Simulation summary

crystal; case; functional; remark; result
Fe–Ir pair (neutral atoms, isolated); for the lowest-energy unrestricted determinant found; scalar-relativistic PBE0; unlike r2SCAN's; Nα − Nβ at R = 1.5 Å 1
CH3CH(CH3)NCHCNC(CH2)CH3(ads) → CH3CH(CH3)NCHC(ads) + CH3C(CH2)N(ads) on NiSi2(111) with Si termination; -; rev-vdW-DF2; not checked against measurements; ΔE_rxn (species adsorbed separately) -0.04 eV